{"compound": "GaGeSi3As", "space_group": "P212121", "system": "(100) surface", "method": "DFT-r2SCAN", "surface formation energy [J/m^2]": 1.2}